DFT results

- O diffusion along the coincidence interface of Cu(111) with Al-terminated α-Al2O3(0001), near-coincidence 13:4 cell, rotated through 13.9°, Al2O3 layer under -4.2% and -4.2% in-plane strain: r2SCAN (remark: this method missed its lab check; an idealized interface; the cell's two interfaces act on each other across the thin layer) ΔE_sub of O relative to the most stable O state there 0.61 eV, relative energy of interstitial O, referenced to the most stable O state there 0.00 eV
- O diffusion in Ir (bulk): PBEsol (remark: the same calculation in r2SCAN missed its lab check) ΔE_sub of O relative to the most stable O state there 0.00 eV, relative energy of interstitial O, referenced to the most stable O state there 0.30 eV